Computed values

compound & system & theory & remark & result \\
\hline
gas-phase reaction Ti(NHMe)(OMe)3 → Ti(OMe)3 + NHMe & - & a collision-limit estimate on PBE0-D3(BJ) & not checked against measurements & common logarithm of an upper bound on the high-pressure-limit rate constant in s⁻¹ at 200 °C -12.6; common logarithm of an upper bound on the high-pressure-limit rate constant in s⁻¹ at 300 °C -6.8; common logarithm of an upper bound on the high-pressure-limit rate constant in s⁻¹ at 400 °C -2.8 \\
gas-phase reaction TeMe(nPr) → TeMe + nPr & - & a collision-limit estimate on ωB97M-V//PBE0-D3(BJ) & not checked against measurements; spin-orbit coupling is treated only roughly & common logarithm of an upper bound on the high-pressure-limit rate constant in s⁻¹ at 200 °C -4.2; common logarithm of an upper bound on the high-pressure-limit rate constant in s⁻¹ at 300 °C -0.2; common logarithm of an upper bound on the high-pressure-limit rate constant in s⁻¹ at 400 °C 2.6 \\
gas-phase reaction Hf(NMe2)3(NEt2) → Hf(NMe2)3 + NEt2 & - & a collision-limit estimate on PBE0-D3(BJ) & not checked against measurements & common logarithm of an upper bound on the high-pressure-limit rate constant in s⁻¹ at 200 °C -21.2; common logarithm of an upper bound on the high-pressure-limit rate constant in s⁻¹ at 300 °C -14.0; common logarithm of an upper bound on the high-pressure-limit rate constant in s⁻¹ at 400 °C -9.0 \\
gas-phase reaction AgCl(py) → AgCl + pyridine & py: pyridine & a collision-limit estimate on r²SCAN-D4//PBE0-D3(BJ) & not checked against measurements & common logarithm of an upper bound on the high-pressure-limit rate constant in s⁻¹ at 200 °C 1.7; common logarithm of an upper bound on the high-pressure-limit rate constant in s⁻¹ at 300 °C 4.5; common logarithm of an upper bound on the high-pressure-limit rate constant in s⁻¹ at 400 °C 6.4 \\
gas-phase reaction BHBr2 → BHBr + Br & - & a collision-limit estimate on r²SCAN-D4//PBE0-D3(BJ) & not checked against measurements & common logarithm of an upper bound on the high-pressure-limit rate constant in s⁻¹ at 200 °C -29.4; common logarithm of an upper bound on the high-pressure-limit rate constant in s⁻¹ at 300 °C -21.4; common logarithm of an upper bound on the high-pressure-limit rate constant in s⁻¹ at 400 °C -15.7 \\
gas-phase reaction IrCp(CO)(N2) → IrCp(N2) + CO & - & a collision-limit estimate on PBE0-D3(BJ) & not checked against measurements & common logarithm of an upper bound on the high-pressure-limit rate constant in s⁻¹ at 200 °C -12.6; common logarithm of an upper bound on the high-pressure-limit rate constant in s⁻¹ at 300 °C -7.2; common logarithm of an upper bound on the high-pressure-limit rate constant in s⁻¹ at 400 °C -3.5 \\
gas-phase reaction [ZnH(SH)]2 → 2 ZnH(SH) & - & a collision-limit estimate on PBE0-D3(BJ) & not checked against measurements & common logarithm of an upper bound on the high-pressure-limit rate constant in s⁻¹ at 200 °C 8.0; common logarithm of an upper bound on the high-pressure-limit rate constant in s⁻¹ at 300 °C 9.6; common logarithm of an upper bound on the high-pressure-limit rate constant in s⁻¹ at 400 °C 10.8 \\
gas-phase reaction Y(iBu)3 → Y(iBu)2 + iBu & - & a collision-limit estimate on PBE0-D3(BJ) & not checked against measurements & common logarithm of an upper bound on the high-pressure-limit rate constant in s⁻¹ at 200 °C -9.6; common logarithm of an upper bound on the high-pressure-limit rate constant in s⁻¹ at 300 °C -4.3; common logarithm of an upper bound on the high-pressure-limit rate constant in s⁻¹ at 400 °C -0.6 \\
gas-phase reaction In(mmp) → In + mmp & mmp: 1-methoxy-2-methyl-2-propoxo & a collision-limit estimate on r²SCAN-D4//PBE0-D3(BJ) & not checked against measurements; spin-orbit coupling is treated only roughly & common logarithm of an upper bound on the high-pressure-limit rate constant in s⁻¹ at 200 °C -21.6; common logarithm of an upper bound on the high-pressure-limit rate constant in s⁻¹ at 300 °C -14.9; common logarithm of an upper bound on the high-pressure-limit rate constant in s⁻¹ at 400 °C -10.2 \\
gas-phase reaction Ta(iPr)Cl4 → TaCl4 + iPr & - & a collision-limit estimate on CCSD(T)//PBE0-D3(BJ) & not checked against measurements & common logarithm of an upper bound on the high-pressure-limit rate constant in s⁻¹ at 200 °C -3.0; common logarithm of an upper bound on the high-pressure-limit rate constant in s⁻¹ at 300 °C 0.9; common logarithm of an upper bound on the high-pressure-limit rate constant in s⁻¹ at 400 °C 3.7 \\
gas-phase reaction VOCl3 → VCl3 + O & - & a collision-limit estimate on PBE0-D3(BJ) & not checked against measurements & common logarithm of an upper bound on the high-pressure-limit rate constant in s⁻¹ at 200 °C -37.4; common logarithm of an upper bound on the high-pressure-limit rate constant in s⁻¹ at 300 °C -27.7; common logarithm of an upper bound on the high-pressure-limit rate constant in s⁻¹ at 400 °C -20.9 \\
gas-phase reaction VBr3 → VBr2 + Br & - & a collision-limit estimate on ωB97M(2)//PBE0-D3(BJ) & not checked against measurements; the program warned about an electronic state & common logarithm of an upper bound on the high-pressure-limit rate constant in s⁻¹ at 200 °C -15.4; common logarithm of an upper bound on the high-pressure-limit rate constant in s⁻¹ at 300 °C -10.0; common logarithm of an upper bound on the high-pressure-limit rate constant in s⁻¹ at 400 °C -6.2 \\
gas-phase reaction BMe2(NSi2H6) → BMe2 + NSi2H6 & NSi2H6: disilylamido & a collision-limit estimate on CCSD(T)//PBE0-D3(BJ) & not checked against measurements & common logarithm of an upper bound on the high-pressure-limit rate constant in s⁻¹ at 200 °C -41.9; common logarithm of an upper bound on the high-pressure-limit rate constant in s⁻¹ at 300 °C -31.0; common logarithm of an upper bound on the high-pressure-limit rate constant in s⁻¹ at 400 °C -23.4 \\
the gas-phase reaction GeMe3(SiH3) → GeMe2(SiH3) + Me & - & a collision-limit estimate on r²SCAN-D4//PBE0-D3(BJ) & not checked against measurements & common logarithm of an upper bound on the high-pressure-limit rate constant in s⁻¹ at 200 °C -13.8; common logarithm of an upper bound on the high-pressure-limit rate constant in s⁻¹ at 300 °C -8.1; common logarithm of an upper bound on the high-pressure-limit rate constant in s⁻¹ at 400 °C -4.1 \\
gas-phase reaction [La(iPr)3]2 → 2 La(iPr)3 & - & a collision-limit estimate on r²SCAN-D4//PBE0-D3(BJ) & not checked against measurements & common logarithm of an upper bound on the high-pressure-limit rate constant in s⁻¹ at 200 °C 4.6; common logarithm of an upper bound on the high-pressure-limit rate constant in s⁻¹ at 300 °C 7.3; common logarithm of an upper bound on the high-pressure-limit rate constant in s⁻¹ at 400 °C 9.1 \\
gas-phase reaction Ti(NH2)(NMe2)3 → Ti(NMe2)3 + NH2 & - & a collision-limit estimate on CCSD(T)//PBE0-D3(BJ) & not checked against measurements & common logarithm of an upper bound on the high-pressure-limit rate constant in s⁻¹ at 200 °C -25.1; common logarithm of an upper bound on the high-pressure-limit rate constant in s⁻¹ at 300 °C -17.7; common logarithm of an upper bound on the high-pressure-limit rate constant in s⁻¹ at 400 °C -12.5 \\
gas-phase reaction MoCl3(NMe2)2 → MoCl3(NMe2) + NMe2 & - & a collision-limit estimate on CCSD(T)//PBE0-D3(BJ) & not checked against measurements & common logarithm of an upper bound on the high-pressure-limit rate constant in s⁻¹ at 200 °C -3.6; common logarithm of an upper bound on the high-pressure-limit rate constant in s⁻¹ at 300 °C 0.4; common logarithm of an upper bound on the high-pressure-limit rate constant in s⁻¹ at 400 °C 3.2 \\
the gas-phase reaction Ga(NHMe)3 → Ga(NHMe)2 + NHMe & - & a collision-limit estimate on CCSD(T)//PBE0-D3(BJ) & not checked against measurements & common logarithm of an upper bound on the high-pressure-limit rate constant in s⁻¹ at 200 °C -19.1; common logarithm of an upper bound on the high-pressure-limit rate constant in s⁻¹ at 300 °C -12.4; common logarithm of an upper bound on the high-pressure-limit rate constant in s⁻¹ at 400 °C -7.7 \\
gas-phase reaction GeF4(thf) → GeF4 + THF & thf: tetrahydrofuran & a collision-limit estimate on ωB97M(2)//PBE0-D3(BJ) & not checked against measurements & common logarithm of an upper bound on the high-pressure-limit rate constant in s⁻¹ at 200 °C 11.8; common logarithm of an upper bound on the high-pressure-limit rate constant in s⁻¹ at 300 °C 12.8 \\
the gas-phase reaction AuMe3(CNMe) → AuMe3 + CNMe & CNMe: methyl isocyanide & a collision-limit estimate on ωB97M(2)//PBE0-D3(BJ) & not checked against measurements & common logarithm of an upper bound on the high-pressure-limit rate constant in s⁻¹ at 200 °C 1.7; common logarithm of an upper bound on the high-pressure-limit rate constant in s⁻¹ at 300 °C 4.4; common logarithm of an upper bound on the high-pressure-limit rate constant in s⁻¹ at 400 °C 6.4 \\
the gas-phase reaction Ru(C2H4)(CO)4 → Ru(CO)4 + C2H4 & - & a collision-limit estimate on PBE0-D3(BJ) & not checked against measurements & common logarithm of an upper bound on the high-pressure-limit rate constant in s⁻¹ at 200 °C 4.8; common logarithm of an upper bound on the high-pressure-limit rate constant in s⁻¹ at 300 °C 7.2; common logarithm of an upper bound on the high-pressure-limit rate constant in s⁻¹ at 400 °C 8.9 \\
gas-phase reaction HfCl3(StBu) → HfCl3 + StBu & - & a collision-limit estimate on ωB97M-V//PBE0-D3(BJ) & not checked against measurements & common logarithm of an upper bound on the high-pressure-limit rate constant in s⁻¹ at 200 °C -22.4; common logarithm of an upper bound on the high-pressure-limit rate constant in s⁻¹ at 300 °C -15.1; common logarithm of an upper bound on the high-pressure-limit rate constant in s⁻¹ at 400 °C -10.0 \\
gas-phase reaction MgCl(OEt) → MgCl + OEt & - & a collision-limit estimate on CCSD(T)//PBE0-D3(BJ) & not checked against measurements & common logarithm of an upper bound on the high-pressure-limit rate constant in s⁻¹ at 200 °C -25.9; common logarithm of an upper bound on the high-pressure-limit rate constant in s⁻¹ at 300 °C -18.2; common logarithm of an upper bound on the high-pressure-limit rate constant in s⁻¹ at 400 °C -12.7 \\
gas-phase reaction Zr(vinyl)(NMe2)3 → Zr(NMe2)3 + vinyl & - & a collision-limit estimate on r²SCAN-D4//PBE0-D3(BJ) & not checked against measurements & common logarithm of an upper bound on the high-pressure-limit rate constant in s⁻¹ at 200 °C -16.8; common logarithm of an upper bound on the high-pressure-limit rate constant in s⁻¹ at 300 °C -10.6; common logarithm of an upper bound on the high-pressure-limit rate constant in s⁻¹ at 400 °C -6.2 \\